CdHg₅Te₆ (cadmium mercury telluride) [#5] by DFT (PBE) => harmonic mean of the directional hole effective masses 0.588 m0